DFT results

KGe2N3 (space group Cmc21) by r2SCAN → electronic permittivity 4.88, lowest optical vibration at Γ 139 cm⁻¹, highest vibration at Γ, with the longitudinal shift 1067 cm⁻¹, mean frequency of the polar vibrations 359 cm⁻¹
AgCuCdSiSe4 (space group I-4), temperature: 600, bands: hse06, carriers: electrons, doping: 19 by strained cells' levels (r2SCAN, without spin-orbit coupling) → electrons' deformation potential 5.5 eV
CaHoV2O6 (space group Pc) by r2SCAN+U (remark: 4f moments left out) → magnetic moment 0.30 μB per atom
calcium pyrotantalate (space group C2/m) by G0W0 with spin-orbit coupling → calculated band gap 7.07 eV
Ag2TeSe2 (space group C2/m) by G0W0@r2SCAN → lifetime of electrons at 2 eV by G0W0 4.4 fs, inelastic mean free path of electrons at 2 eV by G0W0 2.8 nm, inelastic mean free path of electrons at 5 eV by G0W0 1.7 nm, lifetime of holes at 2 eV by G0W0 4.3 fs, inelastic mean free path of holes at 2 eV by G0W0 2.34 nm
samarium (space group Fm-3m), (311)-oriented surface by r2SCAN → work function 2.94 eV; vs measured: Sm (rhombohedral, R-3m): work function 2.7 eV
δ-Pd2Al3 by r2SCAN → root-mean-square Fermi velocity 9.82 10⁵ m/s, plasma frequency along a 6.29 eV, plasma frequency along b 6.29 eV, plasma frequency along c 5.01 eV
SrTa4O10 (space group P1) by r2SCAN → volume 12.6 Å³ per atom
Ba3Nb16O23 (space group Cmmm) by r2SCAN → spin polarisation of the current, negative for the minority spin 0.00 %, lowest plasma frequency of any direction 1.29 eV, highest plasma frequency of any direction 2.98 eV, resistivity times mean free path 42.3 10⁻¹⁶ Ω m², resistivity times mean free path, along the best axis 21.7 10⁻¹⁶ Ω m², resistivity times mean free path, along the worst axis 102.8 10⁻¹⁶ Ω m²
HfZr3 (space group P63/mmc) by PBEsol → density 8.43 g/cm³, energy above competing phases 29 meV/atom, states at Fermi level 0.86 per eV per atom
RbMoSbO6 (space group Imma) by r2SCAN → electronic permittivity by r2SCAN 4.63
stoiberite (Cu5V2O10), gap: HSE06, wavelength: 589, thickness: 30 by r2SCAN+U → calculated Kane energy of the transition across the least direct gap 0.02 eV
LaCrOS2 (space group Pnma) by an independent-particle absorption spectrum (r2SCAN, shifted to HSE06's gap) → long-wave birefringence by independent particles 0.262, spread of the onset of absorption between polarisations 0.15 eV, long-wave refractive index by independent particles 2.68, electronic permittivity by independent particles 7.20, limiting solar efficiency of a film 50 nm thick 7.2 %, calculated height of the onset of absorption above the band gap 0.48 eV
Tb5AsSe5 (space group C2/m) by r2SCAN → bulk modulus 69 GPa
magnesium orthovanadate (space group Cmce) by r2SCAN → shear modulus 71 GPa, Young's modulus 177 GPa
TiGeO4 (space group Cmmm) by r2SCAN, on the structure from HSE06, of the electrons alone, at long wavelengths → refractive index in r2SCAN 2.311, birefringence in r2SCAN 0.270